When a sheet of PtTa2S4Se2 is calculated with GAM, the density of states within about 0.4 eV of the Fermi level is 0.139 states/eV per atom.